At the HSE06 on r²SCAN geometries level, a Zn atom (neighbours O at 1.90, 1.98 and 2.00 Å; nearest metal Zn at 2.80 Å; 1.89 Å from the defect) with the most spin in its sphere at an O vacancy with one H 2.7 Å away (charge 0; as H on metal; the missing O was bonded to 1 In and 3 Zn; the metals nearest to the vacant site are Zn at 1.9 Å, Zn at 2.0 Å, In at 2.2 Å, Zn at 2.2 Å and Zn at 3.1 Å) in amorphous In-Ga-Zn-O (In:Ga:Zn = 5:1:6) (remark: not checked against measurements; a learned potential made the glass; it may ionize in a larger cell; the isotropic part lacks core polarization; this form is never the stable one in HSE06) shows an isotropic ⁶⁷Zn hyperfine coupling of 273 MHz, a principal ⁶⁷Zn hyperfine value (smallest in size) of 263 MHz, a principal ⁶⁷Zn hyperfine value (middle in size) of 265 MHz and a principal ⁶⁷Zn hyperfine value (largest in size) of 291 MHz. At the DD-r²SCAN level, F on O's site next to interstitial H in HfZrO4 (space group Pc) (on the O site with 1 Hf + 2 Zr neighbours at a mean 2.11 Å, net spin 0 μB at charge 0 and 1 μB at charge -1) (remark: one charge is never the lowest (negative U)) shows a transition level above valence band (0/-1) of 5.54 eV and a transition level below conduction band (0/-1) of 0.79 eV. According to r²SCAN, N on O's site near the interface of amorphous HfO2 on amorphous InGaZn4O7 (6.7 Å into the amorphous InGaZn4O7 from interface 1) (remark: one site in one model; one charge is only metastable; the glass itself may hold the carrier; includes a wider rearrangement of the stack; an unsure charge correction; its depth differs with its charge; the same calculation in HSE06 missed its lab check) has a transition level above valence band of amorphous InGaZn4O7 (+4/+3) of 1.98 eV. According to r²SCAN+rVV10//rev-vdW-DF2, MoOCl<sub>4</sub>* → MoOCl<sub>3</sub>* + Cl* on Mo<sub>3</sub>Si(110), Si-terminated, 3.0 N(CH<sub>3</sub>)<sub>2</sub> nm⁻² precoverage (supercell area of 1.35 nm²) (remark: the same calculation in rev-vdW-DF2 missed its lab check on clean surfaces' barriers; the layer rearranges into a higher form than its reference, and a lower one may exist) has an activation barrier from the adsorbed reactant of 0.18 eV, an energy of the transition state relative to the gas-phase reactant of -3.27 eV and an energy of the transition state less that on the clean surface, both relative to the gas of 0.34 eV.